Calculated properties

## F6NaRb2Rh (110) surface (space group No. 225), 12.0 Å film
PET-MAD-S 1.6+D3(BJ) (machine-learned potential) results
surface energy: 0.68 J/m2

## MoN3W2 (space group No. 1), neutral Mo vacancy defect, 36-atom cell, from the pure elements
PBEsol results
formation energy: -1.71 eV

## AlCsTe2 (001) surface (space group No. 15), 11.9 Å film
HSE06 results
mean distance to the nearest neighbour: 2.903 Å
distance between the film's outermost nuclei: 10.78 Å
shortest distance between two atoms: 2.438 Å

## C2Mo3N2Ti5 (space group No. 5), neutral N vacancy defect, 36-atom cell, from the pure elements
HSE06 results
remark: doubtful: it includes the strain energy of another functional's geometry
formation energy: 3.75 eV

## PV3 (space group No. 223), substitutional Cl on the P site, 1 in 8
LDA results
remark: doubtful: it includes the strain energy of another functional's geometry
substitution energy: 3.34 eV

## CoNi2Sr (11-20) surface (space group No. 166), 8.0 Å film
PBEsol+DMFT results
largest lasting moment of a d shell in the paramagnet: 1.579 μB
largest instantaneous moment of a d shell: 1.801 μB

## CoRu3Sc4 (100) surface (space group No. 139), 11.1 Å film
PBEsol results
surface energy: 2.06 J/m2

## Mg3Y3Cu2Zn (space group P31m), Pd substituting for Cu, 1 in 6
HSE06 results
density of states within about 0.4 eV of the Fermi level: 0.588 states/eV per atom